{"compound": "Sr7Pt3", "space_group": "Pnma", "method": "r²SCAN", "ρλ product along the least favorable axis [×10⁻¹⁶ Ω m²]": 66.8}